Simulation summary

Q: What does SCAN+rVV10 give for Ga2TeSe (space group P-3m1) (P-3m1 order with 0% unlike pairs)?
A: The total-energy difference E − E(ordered P63mc) is 1.042 meV per atom.